DFT results

Crystal	Symmetry	Theory	Remark	Formation energy [eV atom⁻¹]
Rb2AuRhF6	Fm-3m	DFT (PBEsol)	-	-1.81
Hf2Zr4MnSn2	#38	r2SCAN meta-GGA	-	-0.31
Pd5TlSb	P4/mmm	PET-OMAD-S (machine-learned potential)	-	-0.34
Ti3MoCo4	#166	TM	doubtful: it includes the strain energy of another functional's geometry	-0.24